* wurtzite GaN with La on 8.33% of the cation sites, (0001) film at +2% biaxial strain, one quasi-random Ga44La4N48 cell, lowest unconstrained path found for polarization reversal in 48 formula units: r2SCAN+rVV10 (remark: not checked against measurements) ΔEsw (switching barrier) 81.8 meV per formula unit
* wurtzite GaN co-doped with Ca (12.5% of cation sites) and Zr (12.5% of cation sites), stress-free, one quasi-random Ga36Ca6Zr6N48 cell, lowest unconstrained path found for polarization reversal in 48 formula units: DFT (PBEsol) (remark: not checked against measurements) ΔEsw (switching barrier) 69.2 meV per formula unit
* HfO₂ in space group Pca2₁ (No. 29), (101) film at +1% biaxial strain, lowest unconstrained path found for polarization reversal in 32 formula units: DFT-LDA (remark: not checked against measurements) ΔEsw (switching barrier) 64.2 meV per formula unit
* wurtzite-type GaN with scandium substituted on 41.7% of the cation sites, stress-free, one quasi-random Ga28Sc20N48 cell, uniform polarization reversal through the layered hexagonal structure: r2SCAN meta-GGA (remark: not checked against measurements) ΔEsw (switching barrier) 147.7 meV per formula unit, reaction energy of polarization switching, E_final − E_initial, without dopant rearrangement -1.4 meV per formula unit
* polar orthorhombic (Pca21) Hf0.5Zr0.5O2 with Sc on 6.25% of the cation sites and compensating vacancies on 1.56% of the O sites, (001) film at +2% biaxial strain, one quasi-random Hf15Zr15Sc2O63 cell, uniform polarization reversal through the tetragonal structure: DFT-LDA (remark: not checked against measurements; the tetragonal structure is distorted) ΔEsw (switching barrier) 44.3 meV per formula unit, reaction energy of polarization switching, E_final − E_initial, without dopant rearrangement 5.9 meV per formula unit, Psp (half the switching charge along c) 47.1 μC/cm2
* polar Pca2₁ ZrO₂ with cation-site fractions of 6.25% Lu and 6.25% Ta, stress-free, one quasi-random Zr28Lu2Ta2O64 cell, uniform polarization reversal through the tetragonal structure: r2SCAN+rVV10 (remark: not checked against measurements; probably an upper bound) ΔEsw (switching barrier) 42.0 meV per formula unit
* wurtzite GaN co-doped with Ca (4.17% of cation sites) and Nb (2.08% of cation sites), stress-free, one quasi-random Ga45Ca2NbN48 cell, lowest unconstrained path found for polarization reversal in 48 formula units: r2SCAN meta-GGA (remark: not checked against measurements) ΔEsw (switching barrier) 103.9 meV per formula unit
* cerium-doped Hf₀.₅Zr₀.₅O₂ in the polar Pca2_1 phase, Ce on 9.38% of cation sites, stress-free, one quasi-random Zr15Hf14Ce3O64 cell, uniform polarization reversal with the polar and spacer layers swapping roles: DFT (PBEsol) (remark: not checked against measurements; another path to the same state is lower) ΔEsw (switching barrier) 84.7 meV per formula unit
* polar orthorhombic (Pca21) HfO2 with Si on 6.25% of the cation sites, (001) film at -1% biaxial strain, one quasi-random Hf30Si2O64 cell, lowest unconstrained path found for polarization reversal in 32 formula units: r2SCAN+rVV10 (remark: not checked against measurements; the path passes a structure below both polar states) ΔEsw (switching barrier) 12.8 meV per formula unit
* polar orthorhombic (Pca21) ZrO2 with Sr on 3.12% of the cation sites and compensating vacancies on 1.56% of the O sites, (001) film at +1% biaxial strain, one quasi-random Zr31SrO63 cell, uniform polarization reversal through the tetragonal structure: DFT-LDA (remark: not checked against measurements; the tetragonal structure is distorted) ΔEsw (switching barrier) 38.0 meV per formula unit, reaction energy of polarization switching, E_final − E_initial, without dopant rearrangement 20.7 meV per formula unit, Psp (half the switching charge along c) 48.1 μC/cm2
* wurtzite-type ZnO with beryllium substituted on 25% of the cation sites, stress-free, one quasi-random Zn36Be12O48 cell, lowest unconstrained path found for polarization reversal in 48 formula units: DFT-LDA (remark: not checked against measurements) ΔEsw (switching barrier) 54.2 meV per formula unit
* polar Pca2₁ phase of Hf₀.₅Zr₀.₅O₂ with 3.12 cat.% Pb and compensating vacancies on 1.56% of O sites, stress-free, one quasi-random Zr16Hf15PbO63 cell, uniform polarization reversal with the polar and spacer layers swapping roles: DFT (PBEsol) (remark: not checked against measurements; another path to the same state is lower) ΔEsw (switching barrier) 97.5 meV per formula unit
* nitrogen-doped polar orthorhombic HfO₂ (space group Pca2_1), N on 3.12% of anion sites, compensating V_O on 1.56% of O sites, stress-free, Hf32O61N2 cell, lowest unconstrained path found for polarization reversal in 32 formula units: r2SCAN meta-GGA (remark: not checked against measurements) ΔEsw (switching barrier) 56.6 meV per formula unit
* scandium-doped wurtzite ZnO (4.17% of the cation sites) with 2.08% compensating cation vacancies, stress-free, one quasi-random Zn45Sc2O48 cell, uniform polarization reversal through the layered hexagonal structure: r2SCAN meta-GGA (remark: not checked against measurements) ΔEsw (switching barrier) 88.6 meV per formula unit, reaction energy of polarization switching, E_final − E_initial, without dopant rearrangement -0.3 meV per formula unit
* polar Pca2₁ ZrO₂ with cation-site fractions of 3.12% Ca and 3.12% Mo, stress-free, one quasi-random Zr30CaMoO64 cell, uniform polarization reversal with oxygen crossing the cation planes, through Pbcm: HSE06 on r2SCAN+rVV10 geometries (remark: not checked against measurements) ΔEsw (switching barrier) 158.6 meV per formula unit
* polar Pca2₁ phase of HfO₂ with 3.12 cat.% Pb and compensating vacancies on 1.56% of O sites, stress-free, one quasi-random Hf31PbO63 cell, uniform polarization reversal through the tetragonal structure: r2SCAN meta-GGA (remark: not checked against measurements; the tetragonal structure is no minimum here, so the path may pass by others) ΔEsw (switching barrier) 83.3 meV per formula unit, reaction energy of polarization switching, E_final − E_initial, without dopant rearrangement 42.0 meV per formula unit, Psp (half the switching charge along c) 47.2 μC/cm2